Formula & System & Theory & Remark & Initial-state O 1s binding-energy shift (relative to its element's mean in the defect-free film) [eV] & Initial-state O 1s binding-energy shift (relative to the same atom without the defect) [eV] \\
\hline
underdense amorphous InGaZnO$_{4}$ of density 5.24 g/cm³ & O atom (bonded to 1 In, 1 Ga and 1 Zn; 3.61 Å from the defect) at an O vacancy holding two H (charge 0; as two H on metals; the missing O was bonded to 2 In and 2 Zn; nearest metals Zn at 2.1 Å, In at 2.2 Å, Zn at 2.6 Å, In at 3.2 Å and Ga at 3.4 Å) & r²SCAN & not checked against measurements; a learned potential made the glass; includes a lasting rearrangement of the glass; with the core hole its sign may differ & -0.02 & -0.06 \\